HSE06 hybrid DFT run on HfRhSi (Pnma), neutral Hf vacancy, 24-atom cell finished: DOS near EF (about ±0.4 eV) = 0.430 states/eV per atom
r²SCAN+D3(BJ)-ATM run on Cu₂AsO₄ (I4₁/amd, No. 141), neutral O self-interstitial, 28 atoms per supercell finished: DOS near EF (about ±0.4 eV) = 0.217 states/eV per atom, spin polarisation near the Fermi level = -99.41 %, total spin magnetic moment of the cell = 6 Bohr magnetons, maximum spin magnetic moment on a single atom = 0.591 Bohr magnetons
r²SCAN+SOC run on Ga₂Ni₉Mo (P4/mmm, No. 123) finished: DOS near EF (about ±0.4 eV) = 0.682 states/eV per atom
r2SCAN meta-GGA run on Ga₄CoBa (Pmma, No. 51), Cu-for-Co substitution, 1/4 substitution finished: DOS near EF (about ±0.4 eV) = 0.389 states/eV per atom